First-principles data

Li$_2$CuVSe$_4$ (No. 111), temperature: 300
functional: DFT (r2SCAN)
lattice thermal conductivity in its best direction at 300 K by the Boltzmann equation in r2SCAN: 6.94 W/(m K)
mean lattice thermal conductivity with one isotope of each element at 300 K by the Boltzmann equation in r2SCAN: 3.70 W/(m K)
share of the heat-carrying phonons' scattering that is by four-phonon collisions at 300 K by the Boltzmann equation in r2SCAN: 32.9 %
free path beyond which half of the heat is carried at 300 K by the Boltzmann equation in r2SCAN: 54.0 nm
lattice thermal conductivity along a at 300 K by the Boltzmann equation in r2SCAN: 1.98 W/(m K)
lattice thermal conductivity along b at 300 K by the Boltzmann equation in r2SCAN: 1.98 W/(m K)

LiPt$_4$Te$_4$ (No. 166)
functional: r2SCAN+D4
volume: 21.7 Å³/atom

BaSrF4 (I41/amd)
functional: DFT (r2SCAN)
mean linear thermal expansion at 300 K in the full quasi-harmonic approximation by r2SCAN: 20.6 10⁻⁶/K
share of the positive part of the expansion at 300 K that modes with a negative Grüneisen parameter cancel, by r2SCAN: 0.00 %
mismatch between 17 × 10⁻⁶/K and the mean linear thermal expansion at 300 K by r2SCAN: 1.6 10⁻⁶/K

CaMnNH (No. 11)
functional: DFT (r2SCAN)
bulk modulus: 82 GPa

Fe$_7$TaO$_{12}$ (No. 12)
functional: Meep, on r2SCAN
wire-grid extinction ratio at 193 nm: 21.2 dB
wire-grid transmittance at 193 nm: 30 %

ZB GaAs
functional: r2SCAN+rVV10
energy of formation: -0.44 eV/atom
lab value: formation enthalpy -71 kJ/mol, or -0.368 eV/atom (298 K)

Lu$_2$Ta$_3$N$_4$ (No. 194)
functional: DFT (r2SCAN)
shear modulus: 146 GPa
Young's modulus: 370 GPa

Heusler Ni$_2$ZnGe
functional: DFT (r2SCAN)
shear modulus: 42 GPa
Young's modulus: 117 GPa

LiCaSnCl$_5$ (No. 1)
functional: hybrid DFT (HSE06)
calculated band gap: 4.33 eV

AgIrS2 (R-3m)
functional: hybrid DFT (HSE06)
calculated least direct gap: 2.19 eV
calculated band gap with spin-orbit coupling: 1.87 eV
density: 7.70 g/cm³
energy above competing phases: -55 meV/atom

Nb$_5$Ni$_2$B$_5$ (No. 63)
functional: DFT (r2SCAN)
energy of formation: -0.71 eV/atom

TlSn$_2$Br$_5$ (No. 140), (101) surface plane
functional: r2SCAN+rVV10
surface energy: 0.23 J/m2